{"compound": "(100)-oriented Tl2HgGeTe4 surface", "space_group": "I-42m", "system": "film thickness 12.5 Å", "method": "LDA", "remark": "doubtful: it includes the strain energy of another functional's geometry", "surface formation energy [J m⁻²]": 0.30}
{"compound": "Cu3AgO4", "space_group": "Pmmm", "method": "r2SCAN", "formation energy per atom [eV per atom]": -0.55}
{"compound": "(010)-oriented BaScAuSe3 surface", "space_group": "P21/m", "system": "film thickness 4.1 Å", "method": "HSE06", "valence band maximum below the vacuum level [eV]": 5.84}
{"compound": "K2Li2TiS4", "space_group": "P1", "method": "M11", "median ħω of optical transitions [eV]": 12.46}
{"compound": "W3Si5C8", "space_group": "Pm", "system": "neutral vacant tungsten site (Va_{W}) (site 1 of 3), 64 atoms/cell", "method": "r2SCAN", "D(E) averaged from about 0.4 eV below to about 0.4 eV above EF [states/eV per atom]": 0.244}
{"compound": "Ga3Al3PAs5", "space_group": "Pmm2", "system": "neutral gallium on the arsenic site (Ga_{As}) (next to 4 Al), pure-element reservoirs, 24-atom supercell", "method": "LDA", "formation energy [eV]": 2.89}
{"compound": "NpAsS", "space_group": "P4/nmm", "system": "(100) surface, 9.5 Å film", "method": "SOGGA", "net magnetization [Bohr magnetons per atom]": 1.19}
{"compound": "PbC4O4 (lead squarate)", "space_group": "I41/amd", "system": "neutral oxygen self-interstitial (O_{i}), pure-element reservoirs, 36-atom supercell", "method": "r2SCAN+rVV10", "formation energy [eV]": 2.40}
{"compound": "GeSeTe", "space_group": "C2", "method": "PBEsol", "computed largest energy gap near the Fermi level [eV]": 0.260, "computed E_gap (HOMO-LUMO) [eV]": 0.260}
{"compound": "Ba2Sr2Pd", "space_group": "P4/mmm", "system": "neutral argon interstitial defect (Ar_{i}), 30 atoms/cell", "method": "HSE06", "D(E) averaged from about 0.4 eV below to about 0.4 eV above EF [states/eV per atom]": 0.701}
{"compound": "LaAuS2", "space_group": "Pnnm", "system": "sulfur-site tellurium (Te_{S}), 1 of 16 replaced", "method": "rev-vdW-DF2", "remark": "doubtful: it includes the strain energy of another functional's geometry", "substitutional energy [eV]": 1.33}
{"compound": "(010)-oriented TaNb3As2P2 surface", "space_group": "Cm", "system": "film thickness 8.4 Å", "method": "r2SCAN", "surface formation energy [J m⁻²]": 2.61}
{"compound": "MgYPd2", "space_group": "P4/mmm", "system": "magnesium-site tin (Sn_{Mg}), 1 of 8 replaced", "method": "HSE06", "remark": "doubtful: it includes the strain energy of another functional's geometry", "substitutional energy [eV]": 0.06}
{"compound": "In8N5As3", "space_group": "P3m1", "system": "neutral vacant indium site (Va_{In}) (site 7 of 8), 48 atoms/cell", "method": "r2SCAN+SOC", "remark": "doubtful", "D(E) averaged from about 0.4 eV below to about 0.4 eV above EF [states/eV per atom]": 0.163}
{"compound": "(010)-oriented anticotunnite lithium oxide surface", "system": "film thickness 4.6 Å", "method": "optB88-vdW", "surface formation energy [J m⁻²]": 0.97}
{"compound": "La5Ag2Sb", "space_group": "I4/mcm", "system": "neutral vacant silver site (Va_{Ag}), 32 atoms/cell", "method": "HSE06", "D(E) averaged from about 0.4 eV below to about 0.4 eV above EF [states/eV per atom]": 0.947}
{"compound": "SrMgZnGe2", "space_group": "F222", "method": "HSE06", "D(E) averaged from about 0.4 eV below to about 0.4 eV above EF [states/eV per atom]": 0.221}
{"compound": "(001)-oriented ZrCuGe surface", "space_group": "Pnma", "system": "film thickness 11.0 Å", "method": "HISS", "D(E) averaged from about 0.2 eV below to about 0.2 eV above EF [states/eV per atom]": 0.385}
{"compound": "SrZn2InGa", "space_group": "Imm2", "method": "MACE-MPA-0 (machine-learned potential)", "formation energy per atom [eV per atom]": -0.32}
{"compound": "(010)-oriented WRh5 surface", "space_group": "Amm2", "system": "film thickness 4.1 Å", "method": "HSE06", "computed E_gap [eV]": 0.00}
{"compound": "SnGe8Si3", "space_group": "Cm", "system": "neutral vacant germanium site (Va_{Ge}) (site 6 of 8), pure-element reservoirs, 24-atom supercell", "method": "r2SCAN", "remark": "doubtful: a label or description may not fit the structure that was computed", "formation energy [eV]": 2.50}
{"compound": "HgSbAs", "space_group": "P3m1", "method": "PBEsol", "minimum optical phonon frequency ω_min at the Γ point (imaginary modes negative) [cm^-1]": 70.80}
{"compound": "In5GaTeSe5", "space_group": "Cm", "method": "LDA", "remark": "doubtful: the gap is so narrow that the bands may be inverted", "electron effective mass m* [m_0]": 0.06}
{"compound": "HfRh2Zn", "space_group": "Fm-3m", "system": "neutral vacant zinc site (Va_{Zn}), 32 atoms/cell", "method": "GAM", "D(E) averaged from about 0.4 eV below to about 0.4 eV above EF [states/eV per atom]": 0.250}
{"compound": "Ti6ZnAs2", "space_group": "P-62m", "method": "MACE-MPA-0 (machine-learned potential)", "remark": "without LO-TO splitting", "maximum zone-center phonon frequency (no LO-TO splitting) [cm^-1]": 278}
{"compound": "4Hb-tantalum disulfide", "space_group": "P63/mmc", "method": "HSE06+D3(BJ)", "D(E) averaged from about 0.4 eV below to about 0.4 eV above EF [states/eV per atom]": 0.407}
{"compound": "(110)-oriented Ti3Ta2Ru4Co surface", "space_group": "P4mm", "system": "film thickness 6.4 Å", "method": "PET-OMat-S (machine-learned potential)", "surface formation energy [J m⁻²]": 2.21}
{"compound": "Zr8N2O", "space_group": "C2/m", "method": "PBEsol", "remark": "without LO-TO splitting", "maximum zone-center phonon frequency (no LO-TO splitting) [cm^-1]": 557}
{"compound": "YNbO4 (yttrium niobate)", "space_group": "P2/c", "system": "(010) slab, film thickness 10.8 Å", "method": "HSE06", "valence band maximum below the vacuum level [eV]": 8.12}
{"compound": "RhCo3Pt", "space_group": "R3m", "system": "(11-20) surface, 7.8 Å film", "method": "MACE-MPA-0 (machine-learned potential)", "surface formation energy [J m⁻²]": 2.16}
{"compound": "BaNi3Zn2", "space_group": "P6/mmm", "system": "neutral neon interstitial defect (Ne_{i}), pure-element reservoirs, 36-atom supercell", "method": "r2SCAN+rVV10", "formation energy [eV]": 2.09}
{"compound": "KMgCl3 (potassium magnesium chloride)", "space_group": "P4/mbm", "system": "neutral vacant chlorine site (Va_{Cl}) (2-fold site), pure-element reservoirs, 40-atom supercell", "method": "r2SCAN", "formation energy [eV]": 4.84}